r2SCAN+rVV10 gives the reaction Al-O + CH3OH → Al-OCH3 + H-O of one molecule with one Al-O bond in vitreous LaAlO₃ (for cleavage of one typical 1.75 Å bond between the Al under attack (bound to 4 O) and the departing O (bound to 2 Al and 2 La, at 85°, 121° and 126° to that bond)) (remark: a learned potential made the glass; other bonds change too; the attacked bond doesn't fully break) a zero-point energy correction to the reaction energy (relative to the free gas and the empty glass) of 0.11 eV.
r2SCAN+rVV10 predicts that the reaction Hf-O + HCl → Hf-Cl + H-O of one molecule with one Hf-O bond in vitreous Hf₂Si₂O₅N₂ (at one 2.22 Å bond taken as typical, where the attacked hafnium bonds to 4 O and 2 N and the departing oxygen to 1 Si and 2 Hf, making angles of 93° and 135° with the bond) (remark: a learned potential made the glass; other bonds change too; the molecule splits at another bond first) has a zero-point energy correction to the reaction energy (relative to the free gas and the empty glass) of 0.17 eV.
r2SCAN+rVV10 predicts that the reaction Ge-Se + NH3 → Ge-NH2 + H-Se of one molecule with one Ge-Se bond in amorphous GeSe (at one 2.4 Å bond picked as typical, with the attacked Ge bonded to 2 Se and 2 Ge, and the leaving Se to 2 Ge at an angle of 96° to the bond) (remark: a learned potential made the glass; other bonds change too; the attacked bond doesn't fully break) has a zero-point energy correction to the reaction energy (relative to the free gas and the empty glass) of -0.01 eV.
r2SCAN+rVV10 gives the etch step (*Si)2SiI2 → the surface without it + SiI2(g) (SiI2 leaving; once the site has reacted with 1 HI) on slab of Si(111) whose top-layer atoms are each capped with one H (simulation cell of 1.15 nm²) a zero-point vibrational energy correction to the reaction energy, products at infinite separation of -0.08 eV.
r2SCAN+rVV10 gives the reaction Si-O + HBr → Si-Br + H-O of one molecule with one Si-O bond in bond-switch-generated a-SiO₂ of normal density (for cleavage of one 1.62 Å bond selected for a low transition-state energy, where the attacked Si has 4 O neighbors and the departing O has 2 Si neighbors, with an Si–O–Si angle of 122°) (remark: the glass is a bond-switching model; the attacked bond doesn't fully break) a zero-point energy correction to the reaction energy (relative to the free gas and the empty glass) of 0.15 eV.
r2SCAN+rVV10 gives the reaction O-AlMe(OiPr)* + O → O-AlMe(OCMe2)* + OH (hydrogen abstraction by a radical; following O-H* + AlMe2(OiPr) → O-AlMe(OiPr)* + CH4; the grafted Al is bonded to one O and one OH of the surface) on (0001) surface of α-Al₂O₃, hydroxylated with 15.3 bridging OH per nm² (in-plane supercell area of 1.37 nm²) (remark: other bonds change too) a ZPE(separated products) − ZPE(separated reactants) of -0.14 eV.
r2SCAN+rVV10 predicts that the etch step (*Ge)(*GeF)2GeF + F(g) → (*Ge)(*GeF)GeF2 + *GeF• (F• breaking the Ge-Ge chain bond) on Ge(110), with one F on each top Ge atom (1.36 nm² cell) has a zero-point contribution to the reaction energy, referenced to the separated reactants and taken to the product of 0.04 eV.
r2SCAN+rVV10 predicts that the reaction W-O + HF → W-F + H-O of one molecule with one W-O bond in amorphous WO3 (at one 1.71 Å bond picked for a low transition state, with the attacked W bonded to 5 O, and the leaving O to 1 W) (remark: a learned potential made the glass; other bonds change too; its cells are open ones, with large voids; the attacked bond doesn't fully break) has a zero-point energy correction to the reaction energy (relative to the free gas and the empty glass) of 0.08 eV.
r2SCAN+rVV10 predicts that the ligand transfer Cl* + Zn(CH3)2 → CH3* + ZnCl(CH3), which hands CH3 to a top Hf atom (originally bonded to 4 O and 3 Cl) on chlorinated (1̄11) facet of m-HfO₂ carrying 9.2 Cl per square nanometre (surface area of 1.31 nm² per cell) (remark: a far lower form of the product probably exists; includes the strain of a crowded layer; the product has a lower form) has a ΔE_ZPE for the reaction, from isolated reactants to isolated products of 0.05 eV.
r2SCAN+rVV10 predicts that the reaction Al-O + HBr → Al-Br + H-O of one molecule with one Al-O bond in vitreous Al₃O₃N (one site chosen for a low TS energy: bond length 1.74 Å, Al under attack bound to 2 O and 2 N, departing O bound to 3 Al at 90° and 124° from the bond) (remark: a learned potential made the glass; other bonds change too; the molecule falls apart with no barrier; the attacked bond doesn't fully break) has a zero-point energy correction to the reaction energy (relative to the free gas and the empty glass) of 0.15 eV.
r2SCAN+rVV10 gives the reaction SnH2* → Sn* + H2(g) (elimination from an adsorbed fragment; the group's H leaves with one of its own H atoms) bridging the two atoms of one dimer (Ge and Ge) on otherwise H-covered Si(001)-2×1, with its top layer of Ge (2.36 nm² cell) a change in zero-point energy on reaction to the separated products of -0.08 eV.
r2SCAN+rVV10 predicts that the reaction Ga-O + HBr → Ga-Br + H-O of one molecule with one Ga-O bond in amorphous InGaZnO4 (at one 1.89 Å bond picked as typical, with the attacked Ga bonded to 5 O, and the leaving O to 2 Ga, 1 Zn and 1 In at angles of 97°, 99° and 136° to the bond) (remark: a learned potential made the glass; other bonds change too; the molecule falls apart with no barrier; the attacked bond doesn't fully break; includes a lasting rearrangement of the glass) has a zero-point energy correction to the reaction energy (relative to the free gas and the empty glass) of 0.18 eV.
r2SCAN+rVV10 gives the reaction Al-O + HF → Al-F + H-O of one molecule with one Al-O bond in vitreous MgAl₂O₄ (for cleavage of one typical 1.73 Å bond between the Al under attack (bound to 4 O) and the departing O (bound to 2 Al and 2 Mg, at 118°, 127° and 130° to that bond)) (remark: a learned potential made the glass; other bonds change too; the molecule falls apart with no barrier; the attacked bond doesn't fully break) a zero-point energy correction to the reaction energy (relative to the free gas and the empty glass) of 0.13 eV.
r2SCAN+rVV10 gives the reaction O-H* + O-HfCl3* → (O)2HfCl2* + HCl (later ligand exchange; following O-H* + HfCl4 → O-HfCl3* + HCl; the grafted Hf is bonded to two O and one OH of the surface) on a-Ta₂O₅ with 4.7 OH/nm² (A = 1.27 nm² per surface cell) (remark: may be largely strain; one patch of a glass that a learned potential made) a change in zero-point energy on reaction to the separated products of -0.13 eV.
r2SCAN+rVV10 predicts that the reaction Sn-O + HBr → Sn-Br + H-O of one molecule with one Sn-O bond in vitreous SnO₂ (attack on Sn bonded to 5 O, cleaving one typical 2.06 Å bond to O that links 3 Sn, at 119° and 131° to that bond) (remark: a learned potential made the glass; other bonds change too; the molecule falls apart with no barrier) has a zero-point energy correction to the reaction energy (relative to the free gas and the empty glass) of 0.18 eV.
r2SCAN+rVV10 gives the etch step COF2(g) → COF (on 1 P) + F (on 1 In) (COF2 breaking its C-F bond) on clean (110) surface of InP (surface area of 1.47 nm² per cell) a zero-point contribution to the reaction energy, referenced to the separated reactants and taken to the product of -0.02 eV.